Calculated properties

With PBE+D3, we obtain for AlZn (11-20) (R-3m) (film 5.7 angstroms in thickness) (remark: doubtful: the k-mesh, or the interpolation on it, may be too coarse) a DOS within ~0.2 eV of E_F of 0.331 states/eV per atom.

Calculations on Mo6C5 (110) (C2/m) (film 13.2 angstroms in thickness) with r2SCAN+SOC yield a DOS within ~0.2 eV of E_F of 0.402 states/eV per atom.

With PBEsol, we obtain for a (110) film of Hg2K (≈11-Å-thick layer) (remark: doubtful) a DOS within ~0.2 eV of E_F of 0.454 states/eV per atom.

With PBEsol, we obtain for ZnBiHf (110) (P4/mmm) (film 4.6 angstroms in thickness) (remark: doubtful: the cells may differ in a second way, such as a distortion that only some of them made, so their differences needn't come from the stated change) a DOS within ~0.2 eV of E_F of 0.394 states/eV per atom.

Calculations on RuTiSi (001) (Pnma) (film 14.5 angstroms in thickness) with PBE yield a DOS within ~0.2 eV of E_F of 0.830 states/eV per atom.

Calculations on MoW2 (010) (Fmmm) (film 11.1 angstroms in thickness) with PBEsol yield a DOS within ~0.2 eV of E_F of 0.713 states/eV per atom.

With PBE, we obtain for a (100) film of ordered W0.4Mo0.6 (≈13-Å-thick layer, film plane {211} in the underlying cubic frame, outermost Mo exchanged for Co) a DOS within ~0.2 eV of E_F of 0.846 states/eV per atom.

Calculations on ordered Hf0.5Zr0.5As2 (100) (Pmn2_1) (film 3.6 angstroms in thickness) with LDA yield a DOS within ~0.2 eV of E_F of 0.248 states/eV per atom.

With r2SCAN, we obtain for Pb3Ba (0001) (R-3m) (film 5.7 angstroms in thickness) a DOS within ~0.2 eV of E_F of 0.425 states/eV per atom.

Calculations on rock-salt zirconium nitride (110) (Fm-3m) (film 4.9 angstroms in thickness) with PBEsol yield a DOS within ~0.2 eV of E_F of 0.615 states/eV per atom.

With PBE, we obtain for ZrHf2CN2 (010) (Imm2) (film 4.6 angstroms in thickness) a DOS within ~0.2 eV of E_F of 0.478 states/eV per atom.

Calculations on a sheet of ordered NiSe0.5Te0.5 (R3m) (2 layers thick) with PBE+D3(BJ) yield a DOS within ~0.2 eV of E_F of 0.801 states/eV per atom.